Calculated properties

crystal & symmetry & case & method & remark & result \\
\hline
bare tungsten(110) & - & reaction Ru(EtCp)2 → Ru(EtCp)* + EtCp* (Ru(EtCp)2 = bis(ethylcyclopentadienyl)ruthenium) at a full inhibitor layer of butylphosphonic acid (bound by BuPO3H2 → PC4H10O3* + ½ H2; 5.4 per nm²), 1.48 nm² surface unit cell, gas-phase pressure of 10 Pa & transition-state theory on rev-vdW-DF2//r2SCAN+rVV10 & not checked against measurements; a surface atom is drawn up, over an unknown barrier; from a constrained structure, not a true saddle; its electronic state is in doubt; with estimated vibrations & log10 of the rate constant of the reaction from the adsorbed state in s⁻¹ (250 °C) -77.1 \\
aqueous conversion of [YF5(H2O)]²⁻ (octahedral, singlet) to [YF5]²⁻ (trigonal bipyramidal, singlet) & - & balanced with H2O(l) & LC-ωPBE-D3(BJ)/SMD//B3LYP-D4 with no outer waters & not checked against measurements & standard Gibbs energy change at 25 °C 0.0 kJ/mol \\
O vacancy near the amorphous Al$_2$O$_3$/amorphous InGa$_3$Zn$_2$O$_8$ interface & - & within a-Al$_2$O$_3$, 1.9 Å beyond interface 2, first shell of 2 Al & HISS & one site in one model; one charge is only metastable; not converged with the cell's size; a lower structure may be missing; the same calculation in HSE06 missed its lab check & transition level above valence band of amorphous InGa3Zn2O8 (+2/+1) 5.27 eV; transition level above valence band of amorphous InGa3Zn2O8 (+2/0) 4.51 eV \\
bare molybdenum(110) & - & Mo(CO)6 adsorbed on a full inhibitor layer of butanethiol (bound by BuSH → C4H9S* + ½ H2; 5.9 per nm²), cell footprint 1.54 nm² & transition-state theory on optB88-vdW//r2SCAN+rVV10 & not checked against measurements; with estimated vibrations & log10 of the rate constant of molecular desorption in s⁻¹ (150 °C) 11.9; log10 of the rate constant of molecular desorption in s⁻¹ (250 °C) 12.8 \\
gaseous Al(NH2) & - & name: amidoaluminium & ωB97X-D3(BJ) & - & Al-N distance 1.797 Å \\
Se + Pd system (two neutral atoms in free space) & - & lowest-lying state found, unrestricted orbitals & scalar-relativistic MP2 & unlike r2SCAN's & net number of unpaired spins (1 Å apart) 0.00 \\
fluorinated α-Al$_2$O$_3$(0001) with 15.3 F/nm² & - & reaction Al* + 3 F* + Ga(NMe2)3(g) → Al vacancy + AlF2(NMe2)(g) + GaF(NMe2)2(g) at a top Al atom (originally bonded to 3 O and 3 F), simulation cell with a 1.37 nm² cross-section parallel to the surface & r2SCAN+rVV10 & this method missed its lab check on which materials etch & overall reaction energy per atom removed 5.01 eV \\
slab model of the orthorhombic Pca21 ZrO$_2$ (011) surface (free-standing, 6 cation layers) & - & c-axis polarization, 38 Å² cell, 3 H$_2$O added to each surface, 1 H⁺ relocated from the positively poled to the negatively poled surface & r2SCAN+rVV10 & not checked against measurements & mean bond length of O bound to 3 cations (at the polarization's negative face) 2.11 Å; mean Bader charge of O bound to 3 cations (at the polarization's negative face) -1.31 e; mean bond length of OH bound to 1 cation (at the polarization's negative face) 2.13 Å; mean Bader charge of OH bound to 1 cation (at the polarization's negative face) -0.68 e; mean bond length of OH bound to 2 cations (at the polarization's negative face) 2.24 Å; mean Bader charge of OH bound to 2 cations (at the polarization's negative face) -0.72 e \\
gas-phase reaction Zn(nPr)Cl → ZnHCl + propene & - & - & r2SCAN-D4//PBE0-D3(BJ) & not checked against measurements & reaction enthalpy at 298 K 101.5 kJ/mol \\
cubic Ir-Al compound IrAl & #221 & hydrogen displaced off-center from the aluminum lattice site & LAK + defect scattering theory & not checked against measurements; may not be converged with the cell's size; spin-orbit coupling would change it & residual resistivity in the dilute limit 5.61 μΩ cm per at.% \\
S + Ir system (two neutral atoms in free space) & - & lowest-energy electronic state found & scalar-relativistic r2SCAN & - & energy of the next electron configuration found above the lowest (1.6 Å apart) 0.73 eV; energy of the next electron configuration found above the lowest (1.8 Å apart) 0.05 eV; energy of the next electron configuration found above the lowest (2 Å apart) 0.47 eV \\
amorphous In-Ga-Zn-O (In:Ga:Zn = 3:1:1) & - & In atom (neighbours O at 2.00, 2.05, 2.08 and 2.14 Å; nearest metal Zn at 2.86 Å; 2.61 Å from the defect) at interstitial H (charge +1; as a hydroxyl; nearest metals In at 2.6 Å, In at 2.7 Å, In at 2.8 Å, Ga at 2.8 Å and In at 3.0 Å) & r2SCAN ΔSCF & not checked against measurements; a learned potential made the glass; without the cell's charged background, about 0.2 eV higher per unit of positive charge & core-level In 3d binding-energy shift (relative to its element's mean in the defect-free film) 0.38 eV \\
CHF$_3$ on Ge(100)-(2×1) with each dimer atom capped by a single H & - & molecularly adsorbed at 0.78 per nm² & r2SCAN+rVV10 & - & shortest nonbonded distance from adsorbate F to surface Ge 3.41 Å; largest change in C-F bond length on adsorption 0.006 Å; largest change in C-H bond length on adsorption 0.000 Å \\
Ruddlesden-Popper Sr5Ti4O13 & - & (001) film at 0% biaxial strain, space group Ccce, the ideal Ruddlesden-Popper cell's axes a ≤ b & PBEsol on r2SCAN+rVV10 geometries & not checked against measurements & mean Born effective charge of Sr along a 2.48 e; mean Born effective charge of Sr along b 2.48 e; mean Born effective charge of Sr along c 2.65 e; mean Born effective charge of Ti along a 7.18 e; mean Born effective charge of Ti along b 7.18 e; mean Born effective charge of Ti along c 6.41 e \\
gaseous EtCpH & - & 10 Pa in 100 Pa of N2, EtCpH: 1-ethylcyclopentadiene & unimolecular rate theory on CCSD(T)//PBE0-D3(BJ) & the same calculation in ωB97M-V missed its lab check on main-group rates; faster routes may be missing & log10 of an upper bound on the total one-step unimolecular decomposition rate in s⁻¹ (100 °C) -21.9; log10 of an upper bound on the total one-step unimolecular decomposition rate in s⁻¹ (200 °C) -13.3; log10 of an upper bound on the total one-step unimolecular decomposition rate in s⁻¹ (300 °C) -7.6; log10 of an upper bound on the total one-step unimolecular decomposition rate in s⁻¹ (400 °C) -3.7; temperature at which an upper bound on the total one-step unimolecular decomposition rate reaches 0.01 s⁻¹ 455 °C \\
Li + Br system (two neutral atoms in free space) & - & lowest-lying state found, unrestricted orbitals & scalar-relativistic ωB97M-V & unlike r2SCAN's & net number of unpaired spins (0.1 Å apart) 0.00 \\